Calculated properties

Ca2AgTaO6 (calcium silver tantalum oxide) [P21/m], zinc dopant on a silver site (Zn(Ag)) / the study of a defect (r2SCAN, against HSE06's band edges) / E_form (mid-gap Fermi level, growth conditions favoring the defect): 0.97 eV
Ga4Sb3As [P-43m], zinc at an interstitial site (Zn(i)) / the study of a defect (r2SCAN+rVV10, against HSE06's band edges) / E_form (mid-gap Fermi level, growth conditions favoring the defect): 1.64 eV / interstitial E_f at EF = Eg/2 (elemental chemical potential): 1.64 eV
Ge2As2Se5 [P-3m1], oxygen at an interstitial site (O(i)) / the study of a defect (r2SCAN+rVV10, against HSE06's band edges) / E_form (mid-gap Fermi level, growth conditions favoring the defect): 1.17 eV / interstitial E_f at EF = Eg/2 (elemental chemical potential): -1.47 eV
CdAg2SiSe3S [Cm], nickel dopant on a silicon site (Ni(Si)) / the study of a defect (r2SCAN+rVV10, against HSE06's band edges) / E_form (mid-gap Fermi level, growth conditions favoring the defect): 1.24 eV
MgZn3S4 (magnesium zinc sulfide) [P-43m], lithium dopant on a zinc site (Li(Zn)) / the study of a defect (r2SCAN, against HSE06's band edges, with one trapped carrier's self-interaction removed) / E_form (mid-gap Fermi level, growth conditions favoring the defect): -0.03 eV
Zr3TiO8 (zirconium titanium oxide) [I-42m], nitrogen at an interstitial site (N(i)) / the study of a defect (r2SCAN, against HSE06's band edges) / E_form (mid-gap Fermi level, growth conditions favoring the defect): 5.31 eV / interstitial E_f at EF = Eg/2 (elemental chemical potential): 4.28 eV
CdZnSn2Sb4 [I-4], interstitial Mg / the study of a defect (r2SCAN+rVV10, against HSE06's band edges) / E_form (mid-gap Fermi level, growth conditions favoring the defect): 1.31 eV / interstitial E_f at EF = Eg/2 (elemental chemical potential): 0.53 eV
Al2GeTe [I-42d], antimony dopant on a tellurium site (Sb(Te)) / the study of a defect (r2SCAN+rVV10, against HSE06's band edges) / E_form (mid-gap Fermi level, growth conditions favoring the defect): 0.26 eV
molybdenum(IV) sulfide [P63/mmc], germanium dopant on a sulfur site (Ge(S)) / the study of a defect (r2SCAN+rVV10, against HSE06's band edges) / E_form (mid-gap Fermi level, growth conditions favoring the defect): 1.80 eV
Ho2ZnS4 (holmium zinc sulfide) [Pnma], calcium dopant on a holmium site (Ca(Ho)) / the study of a defect (r2SCAN, against HSE06's band edges) / E_form (mid-gap Fermi level, growth conditions favoring the defect): -0.02 eV
La2O2(O2) [C2/m], interstitial Zn / the study of a defect (r2SCAN, against HSE06's band edges) / E_form (mid-gap Fermi level, growth conditions favoring the defect): 1.84 eV / interstitial E_f at EF = Eg/2 (elemental chemical potential): -1.00 eV
wurtzite-stannite Cu2HgGeS4 [Pmn21], interstitial Mg / the study of a defect (r2SCAN, against HSE06's band edges) / E_form (mid-gap Fermi level, growth conditions favoring the defect): 2.34 eV / interstitial E_f at EF = Eg/2 (elemental chemical potential): -0.67 eV